DFT results

compound  system  method  remark  reaction free energy ΔG (T = 25 °C, p = 1 bar for each gas) [eV]  reaction free energy ΔG (T = 400 °C, p = 1 bar for each gas) [eV]  reaction free energy ΔG (T = 900 °C, p = 1 bar for each gas) [eV]
7 at.% F-doped silica glass (SiOF) modeled as Si₃₆F₈O₆₈  reaction Si-O + HF → Si-F + H-O of one molecule with one Si-O bond, at a typical Si–O–Si linkage of 130°, breaking bond 1.63 Å, target Si bonded to 4 O, leaving O to 2 Si  r²SCAN+rVV10  this method missed its lab check on reaction energies; the glass is a bond-switching model  0.32  0.89  1.63
Si₄₀O₄₀N₁₈C₁₀H₁₄ model of amorphous SiOCN with 11 at.% hydrogen  reaction Si-C + NH3 → Si-NH2 + H-C of one molecule with one Si-C bond, one representative bond, r = 1.88 Å, attacked atom Si (neighbors O ×2, N ×1, C ×1), leaving atom C (neighbors H ×2, Si ×2, angles to the bond 106°/106°/129°)  r²SCAN+rVV10  this method missed its lab check on reaction energies; the glass is a bond-switching model  1.48  2.12  2.93